{"compound": "Nb₂CSe₂", "space_group": "R3̄m", "system": "two-dimensional crystal, number of layers: 3", "method": "rVV10", "electronic density of states near the Fermi level (within about 0.2 eV) [states/eV per atom]": 0.244}
{"compound": "La₂Ni₃PtSi₂Ge₂", "space_group": "I2₁2₁2₁", "method": "HISS", "electronic density of states near the Fermi level (within about 0.4 eV) [states/eV per atom]": 0.397, "enthalpy of mixing ΔH_mix from the P4̄m2 end members La₂Ni₃PtGe₄ and La₂Ni₃PtSi₄ [meV per atom]": 2.573}